Computed values

PBE0-D3(BJ) on r²SCAN+rVV10 geometries gives one H2 molecule in low-density amorphous form of SiO2 (energetically preferred site in one glass model, centered 3.14 Å from the nearest atom of the unperturbed network, closest approach H–O at 2.87 Å) (remark: not checked against measurements; the glass is a bond-switching model) a solution energy (from the free gas, negative if bound) of -0.14 eV. r2SCAN gives interstitial In in OH-containing a-SiO2 at one OH group per six Si (net charge +1, Fermi energy at midgap, cell average over ground-state sites) (remark: not checked against measurements; the glass is a bond-switching model) a solution energy (against bulk In) of 0.09 eV and a solution energy (against a free In atom) of -2.31 eV. PBEsol on r²SCAN geometries gives Na at the Al position (Na_Al) in Al3Sc (Pm-3m, no. 221) (remark: not checked against measurements) a solution energy (against bulk Na and bulk Al) of 1.77 eV. r2SCAN gives Cl trapped at a vacancy of Ta in TaN (P-62m) (the lowest of the inequivalent Ta sites, Cl next to 1 Ta and 6 N, including the vacancy's formation, Cl taken from Cl2 gas, removed Ta referred to the pure element) (remark: not checked against measurements) a solution energy (without zero-point energy) of 6.15 eV and a solution energy (with zero-point energy) of 6.18 eV. RPBE on r²SCAN geometries predicts that Al at the vanadium position (Al_V) in VN (P-6m2, no. 187) (remark: not checked against measurements; a structure wasn't relaxed in its final electronic state) has a solution energy (against bulk Al and bulk V) of 2.29 eV. RPBE on r²SCAN geometries gives an V atom dissolved interstitially in amorphous Ru50Ta50 (starting positions at the largest voids, after relaxation, mean over sites) (remark: not checked against measurements; a learned potential made the glass) a solution energy (against bulk V) of 0.23 eV and a solution energy at the easiest hop's saddle (against bulk V) of 1.45 eV. r2SCAN gives interstitial Ru (Ru_i) in TiN (Fm-3m, no. 225) (remark: not checked against measurements) a solution energy (against bulk Ru) of 9.60 eV. r²SCAN+rVV10 on r²SCAN geometries gives an extra Mg atom in ordinary-density amorphous SiO2 built by bond switching (in the 0 charge state, mean over the most stable site of each cell) (remark: not checked against measurements; the glass is a bond-switching model) a solution energy (against bulk Mg) of 0.45 eV and a solution energy (against a free Mg atom) of -1.36 eV. r²SCAN+rVV10 on r²SCAN geometries gives an interstitial Co solute atom in organically modified silicate glass (SiCOH) with two methyl groups to every three Si (in the 0 charge state, mean over the most stable site of each cell) (remark: not checked against measurements; the glass is a bond-switching model) a solution energy (against bulk Co) of 3.41 eV and a solution energy (against a free Co atom) of -1.48 eV. PBEsol on r²SCAN geometries predicts that Al at the Mo position (Al_Mo) in MoN (Pnma, no. 62) (chemical-potential range limited by precipitation of the pure elements or by vacancies forming spontaneously, without other compounds as competing phases) (remark: not checked against measurements; the perfect host can distort, which makes this less sure) has a solution energy (Mo-rich, Al from bulk Al) of -0.26 eV and a solution energy (N-rich, Al from bulk Al) of -1.34 eV. rev-vdW-DF2 on r²SCAN+rVV10 geometries gives one H2 molecule in amorphous InGaZnO4 (at one cell's lowest site, centred 2.06 Å from the nearest atom of the undisturbed glass, closest contact H to O 2.04 Å) (remark: not checked against measurements; a learned potential made the glass; for the intact gas, which may also react with the glass) a solution energy (from the free gas, negative if bound) of 0.31 eV. DD-PBE0 on r²SCAN geometries gives an interstitial Mo solute atom in hydrogenated amorphous silicon carbonitride SiCN:H (39% H) (net charge +2, Fermi energy at midgap, cell average over ground-state sites) (remark: not checked against measurements; the glass is a bond-switching model; the glass settled further in some cells) a solution energy (against a free Mo atom) of -0.41 eV.